First-principles data

At the hybrid DFT (HSE06) level, monoclinic Ba3Ga2 (space group C2/c) (remark: doubtful: it includes the strain energy of another functional's geometry) shows a formation energy of -0.3 eV/atom.

According to PET-OMAD-S (machine-learned potential), rhombohedral AgBaZn2 (space group R3m) has a formation energy of -0.2 eV/atom.

According to MACE-MPA-0 (machine-learned potential), Ba2ZnSeO6 (space group Fm-3m) has a formation energy of -1.9 eV/atom.

At the hybrid DFT (HSE06) level, triclinic Al6As4BGaN4 (space group P1) (remark: doubtful: it includes the strain energy of another functional's geometry) shows a formation energy of -0.6 eV/atom.

According to hybrid DFT (HSE06), monoclinic Mo4Nb2TaW4 (space group C2/m) (remark: doubtful: it includes the strain energy of another functional's geometry) has a formation energy of -0.1 eV/atom.

According to MACE-MPA-0 (machine-learned potential), tetragonal Hf2RuSi2 (space group P4/mbm) has a formation energy of -0.9 eV/atom.

According to DFT (r2SCAN), orthorhombic Al3Ir2La (space group Cmcm) has a formation energy of -0.9 eV/atom.

At the DFT-PBEsol level, Ba4PdCuZn2 (space group P-6m2) shows a formation energy of -0.3 eV/atom.

According to hybrid DFT (HSE06), monoclinic Ge3Sn (space group C2) (remark: doubtful: it includes the strain energy of another functional's geometry) has a formation energy of 0.0 eV/atom.

At the DFT (r2SCAN) level, tetragonal Rh3W2Zn (space group P4/mmm) shows a formation energy of -0.3 eV/atom.

At the MACE-MPA-0 (machine-learned potential) level, monoclinic HZO (space group Pc) shows a formation energy of -3.6 eV/atom.

At the MACE-MPA-0 (machine-learned potential) level, monoclinic GeMn4Sc4Si3 (space group Pm) shows a formation energy of -0.6 eV/atom.

According to DFT (r2SCAN), orthorhombic KLiO (space group Cmce) has a formation energy of -1.6 eV/atom.

At the PET-OMat-S (machine-learned potential) level, tetragonal As2CuYb (space group P4/nmm) shows a formation energy of -0.8 eV/atom.

According to r2SCAN-L, a sheet of orthorhombic Ga4SSe3 (space group Pmc21) (thickness 1 layer) (remark: doubtful: it includes the strain energy of another functional's geometry) has a formation energy of -0.7 eV/atom.

According to vdW-DF2, YNi2CuGa4 (space group R-3m) (remark: doubtful: it includes the strain energy of another functional's geometry) has a formation energy of -0.2 eV/atom.